With PBEsol on HSE06 geometries, we obtain for the C–N complex (C(O)–N(O)) in quartz (SiO2) (space group P3_221, No. 154) (charge 0, spin 1/2, about C1 symmetry, nucleus: C with 1 N at 1.45 Å and 2 Si at 1.86 to 1.87 Å, part of the defect and with the most spin) a ¹³C Fermi contact term a of 44.3 MHz, a ¹³C anisotropic hyperfine parameter b (A∥ = a + 2b) of 55.9 MHz and a spin density integrated over the atom's Voronoi cell of 0.611 electrons. Calculations on the reaction RuCpEt(CO)2 → Ru(C5H5)Et(CO)* + CO* (RuCpEt(CO)2 = dicarbonyl(cyclopentadienyl)(ethyl)ruthenium) at a full inhibitor layer of acetic acid (bound by AcOH → C2H3O2* + ½ H2; 7.6 per nm²), less one molecule per cell, on bare Ru(0001) surface (lateral cell area: 1.57 nm²) with optB88-vdW//r2SCAN+rVV10 (remark: not checked against measurements; a structure isn't fully relaxed; from a constrained structure, not a true saddle) yield a transition-state energy relative to the separated reactants of 1.93 eV, a transition-state energy relative to the adsorbed state of 2.57 eV and a shift of the transition-state energy by the inhibitor, inhibited less uninhibited surface, each at its best site of 4.49 eV. With r²SCAN, we obtain for the metal atom (of those within 4 Å) whose 1s level changes most at an O vacancy (charge +2) in InGaZnO4 with an amorphous structure (remark: such values missed their lab check; a learned potential made the glass; some sites include a lasting rearrangement of the glass) a magnitude of the ⁷¹Ga quadrupole coupling constant C_Q, averaged over 11 sites where the metal is Ga of 31.6 MHz, a lower end of the range of unsigned ⁷¹Ga quadrupole couplings C_Q at 11 such gallium sites of 10.5 MHz, a greatest absolute value of e²qQ/h (C_Q) for ⁷¹Ga among 11 such sites occupied by gallium of 66.3 MHz and a 1σ dispersion of the absolute quadrupole coupling constant C_Q of gallium-71 over 11 sites occupied by gallium of 21.2 MHz. With PBEsol on r2SCAN+rVV10 geometries, we obtain for a free-standing (110) film of 5 cation layers cut from polar orthorhombic (Pmn21) HfO2 (indexed on a 3.4 × 5.1 × 3.8 Å cell, in-plane lattice relaxed, with areas as cut, bare) (remark: not checked against measurements; the film left that phase as it relaxed, and what it became depends on the search) a surface excess energy per unit area relative to the parent crystal, averaged over both sides of 1.099 J m-2, an E_rel (reference: bulk monoclinic P21/c) of 435.1 meV per cation and a magnitude of the vacuum-level step across the film of 0.00 eV. Calculations on an O atom (bonded to 3 In; to 4 In without the defect; 3.58 Å from the defect) at an O vacancy holding one H (charge -1; as H on metal; the missing O was bonded to 3 In; nearest metals In at 1.8 Å, In at 1.9 Å, In at 2.2 Å, In at 3.5 Å and In at 3.5 Å) in In2O3 with an amorphous structure with r²SCAN (remark: not checked against measurements; a learned potential made the glass; it may ionize in a larger cell; metals trap two of the electrons, and in HSE06 such forms are almost never as stable as charge +1; without the cell's charged background, about 0.2 eV higher per unit of positive charge; with the core hole its sign may differ) yield an O 1s binding energy shift without final-state effects, relative to the O average in the defect-free film of -0.20 eV and an initial-state O 1s core-level binding energy shift relative to the same atom in the defect-free structure of -0.26 eV. With r2SCAN+rVV10, we obtain for Ti-doped tetragonal Hf0.5Zr0.5O2 (P42/nmc) with 6.25% of the cation sites substituted (-1% biaxial strain relative to the polar phase's (001) plane, lowest-energy orientation for this phase, one Hf15Zr15Ti2O64 SQS cell) an effective coordination number around Ti of 4.6, a mean bond length at Ti sites of 1.907 Å, an effective coordination number around Hf of 6.4, a mean bond length at Hf sites of 2.117 Å, an effective coordination number around Zr of 6.7 and a mean bond length at Zr sites of 2.142 Å. Calculations on an O atom (neighbours Ga at 1.92 Å (which has 4 O), Ga at 1.98 Å (4 O), Zn at 2.06 Å (4 O), Zn at 2.09 Å (4 O); 1.46 Å from the defect) at an O vacancy (charge +2; the missing O was bonded to 1 In, 1 Ga and 2 Zn; nearest metals Zn at 1.7 Å, Zn at 2.1 Å, Ga at 2.3 Å, In at 2.7 Å and Zn at 3.1 Å) in a-In–Ga–Zn–O with cation ratio In:Ga:Zn = 1:1:4 with HSE06 on r2SCAN geometries (remark: such values missed their lab check; a learned potential made the glass) yield a ¹⁷O C_Q of 2.24 MHz and an asymmetry parameter η of the electric field gradient tensor of 0.66. Calculations on polar orthorhombic (Pca21) Hf0.5Zr0.5O2 with Mg on 3.12% of the cation sites and compensating vacancies on 1.56% of the O sites (clamped to the polar phase's (001) plane at 0% biaxial strain, in its own lowest orientation, one quasi-random Zr16Hf15MgO63 cell) with GGA-PBEsol (remark: not checked against measurements) yield a smallest of the three pseudocubic lattice parameters of 5.033 Å, a length of the middle pseudocubic axis of 5.068 Å and a largest pseudocubic lattice parameter of 5.234 Å. With r2SCAN+rVV10, we obtain for pseudomorphic Ru/Ni(111) (coverage of 1 monolayer) a workfunction of 5.50 eV, a d_min(first layer–Ni_sub) of 2.55 Å, a QTAIM (Bader) charge per atom of the first layer of -0.05 e, an absolute Hirshfeld spin moment per atom of the top layer of 0.09 μ_B and a top-layer d-band center, εd − EF of -1.98 eV. With HSE, we obtain for the Be interstitial in CuAu-type In0.5Ga0.5As (alloy with ordered site occupancies, in the most stable geometry found along its diffusion pathway) (remark: a rival form or path lies close; not checked against measurements) a lowest principal value of the elastic dipole tensor for q = +2, EF = E_VBM (positive = expansive) of 1.5 eV, an elastic dipole tensor, middle principal component, q = +2, EF at VBM, positive if the defect expands the lattice of 5.9 eV and a largest eigenvalue of the defect force-dipole tensor at charge +2, with the Fermi level at the valence band edge (positive when the defect expands the lattice) of 5.9 eV. Calculations on Rh(CH2CHCH2)3* → Rh(CH2CHCH2)2(CH2CHCH)* + H* on Rh(111) precovered with 5.7 NH/nm² (simulation cell of 1.57 nm² in the surface plane) with rev-vdW-DF2 (remark: the barrier may be too low, as DFT didn't follow the whole path; DFT didn't follow the whole path) yield a transition-state C–H bond length for the bond being broken of 1.49 Å, a rigid-slab imaginary frequency at the first-order saddle point, given as a positive number of 608 cm^-1, a net charge on the adsorbate at the saddle point (Bader partitioning) of -0.10 e and a ZPE(TS) − ZPE(reactant state) of -0.23 eV. Calculations on dissociation of adsorbed SiH3OC(CH3)(CHC(CH3)(O)) into acac* and SiH3* on Mo(110) (acac: acetylacetonate) with RPBE//rev-vdW-DF2 (remark: it probably has a faster way to split) yield an Ea,app (from the gas-phase reactant) of -2.04 eV.